Computed values

We ran hybrid DFT (HSE06) on a neutral Zn-site vacancy in TiPtNiZn [I-4m2] (32-atom cell, from the pure elements) (remark: doubtful: it includes the strain energy of another functional's geometry) and found that its E_f is 1.62 eV. We ran PET-OMAD-S (machine-learned potential) on Ta2Ti2Cu3 [P3m1] and found that its B0 is 154 GPa. We ran DFT (r2SCAN) on a (100)-cut slab of Y2Pd2In (about 8 Å thick) and found that its near-Fermi-level density of states (DOS, window half-width ≈ 0.2 eV) is 0.617 states/eV per atom. When InGa5P2As4 [Pm] is calculated with B3LYP, the calculated Eg is 1.62 eV. When a neutral Ca-on-Sn antisite (site 3 of 3) in Ca2IrSn8 [P4/mmm] (33-atom cell, from the pure elements) is calculated with DFT (PBEsol), the E_f is -0.70 eV. When FrNa2SbS4(100) surface [I-42m] (7.3 Å film) is calculated with TASK, the ionization potential (IP) is 6.01 eV. When Nb3WMn8 [P3m1] is calculated with hybrid DFT (HSE06), the near-Fermi-level density of states (DOS, window half-width ≈ 0.4 eV) is 0.869 states/eV per atom. We ran DFT (PBEsol) on In4P3Sb(11-20) surface [R3m] (6.4 Å film) and found that its ionization potential (IP) is 5.05 eV.